Computed values

compound; system; theory; remark; cation–anion polar displacement along the film normal in cation plane 13 [Å]; cation–anion polar displacement along the film normal in cation plane 14 [Å]; cation–anion polar displacement along the film normal in cation plane 15 [Å]; cation–anion polar displacement along the film normal in cation plane 16 [Å]
short-circuited Al/PbTiO₃/Al heterostructure (tetragonal P4mm film, all layers (001)-oriented); 16-cation-plane film, TiO₂-terminated at the bottom and PbO-terminated at the top, Al (fcc) strained to the film in-plane lattice, sharp interfaces, single domain, polarization up toward the top electrode, plane numbering starting at the interface the polarization points away from; r2SCAN+rVV10; not checked against measurements; 0.37; 0.53; 0.37; 0.58
VN(001)/P4mm-BaTiO₃(001)/VN(001) capacitor under short-circuit boundary conditions; 16 cation planes thick, ending in TiO2 below and BaO above, rock-salt VN strained to fit the film, abrupt single-domain model, polarized toward the top interface, planes counted from the interface that the polarization points away from; r2SCAN+rVV10; not checked against measurements; 0.14; 0.12; 0.13; 0.13